DFT results

r2SCAN+rVV10 run on bare (110) face of tungsten, reaction [C4H9S]* + MoCl5 → Cl* + [C4H9S]MoCl4 at a full inhibitor layer of butanethiol (bound by BuSH → C4H9S* + ½ H2; 6.1 per nm²), 1.48 nm² cell finished: Bader charge of the reacting W atom at the transition state = 0.34 e, Bader charge of the reacting S atom at the transition state = -0.64 e, Bader charge of the reacting Mo atom at the transition state = 1.02 e, Bader charge of the reacting Cl atom at the transition state = -0.62 e
r2SCAN+rVV10 run on bare W-terminated WC(0001), reaction HfCp(NMe2)3 → Hf(NMe2)3* + C5H5* (HfCp(NMe2)3 = (cyclopentadienyl)tris(dimethylamido)hafnium), 0.88 nm² cell (remark: crowded by its periodic images) finished: Bader charge of the reacting W atom at the transition state = 0.97 e, Bader charge of the reacting Hf atom at the transition state = 2.05 e
r2SCAN+rVV10 run on bare tetragonal W2N(001), β-Mo2N-type, reaction Ru(tmm)(CO)3 → Ru(tmm)(CO)2* + CO* (Ru(tmm)(CO)3 = tricarbonyl(trimethylenemethane)ruthenium), 1.46 nm² cell (remark: an unconfirmed saddle; the saddle may be that of another motion; the slab has a lower form) finished: Bader charge of the reacting W atom at the transition state = 1.41 e, Bader charge of the reacting Ru atom at the transition state = 0.45 e, Bader charge of the reacting C atom at the transition state = -0.14 e
r2SCAN+rVV10 run on amorphous WO3 with 4.1 OH per nm² (a model of tungsten's native oxide), reaction MoCl5 → MoCl4* + Cl* at a full inhibitor layer of ethanol (bound by EtOH + OH* → C2H5O* + H2O; 3.4 per nm²), less one molecule per cell,, 1.46 nm² cell (remark: one patch of a glass that a learned potential made) finished: Bader charge of the reacting W atom at the transition state = 2.99 e, Bader charge of the reacting O atom at the transition state = -1.02 e, Bader charge of the reacting Mo atom at the transition state = 2.21 e, Bader charge of the reacting Cl atom at the transition state = -0.56 e